Ra₂NaAg₃Si₂S₈ (P2, no. 3)
functional: PET-MAD-S 1.6 (machine-learned potential)
Debye temperature ΘD from the average sound velocity: 207.2 K

Cd₂ZnS₃ (100) surface (Pmn2₁, no. 31), 8.0 Å film
functional: hybrid DFT (HSE06)
theoretical lowest direct bandgap: 2.883 eV

Pd₂AuAg₂In₂ (110) surface (C2/m, no. 12), 11.3 Å film
functional: HSE03
electronic density of states near the Fermi level (within about 0.2 eV): 0.307 states/eV per atom

Mg₃ZnSi₄N₈ (P1, no. 1)
functional: HSE06+D3(BJ)
theoretical widest DOS gap near the Fermi level EF: 5.210 eV
theoretical highest occupied to lowest unoccupied eigenvalue gap: 5.210 eV